Simulation summary

## alpha-BaAlF5
r2SCAN meta-GGA results
shear modulus of elasticity: 28 GPa
modulus of elasticity: 70 GPa

## LaCu2O4 (C2/c)
r2SCAN+U results
shear modulus of elasticity: 52 GPa
modulus of elasticity: 141 GPa

## (NH4)2(HSO4)(H2PO4) (P21)
r2SCAN+rVV10 results
shear modulus of elasticity: 11 GPa
modulus of elasticity: 29 GPa

## orthorhombic MoNiSi (Pnma)
r2SCAN meta-GGA results
shear modulus of elasticity: 102 GPa
modulus of elasticity: 268 GPa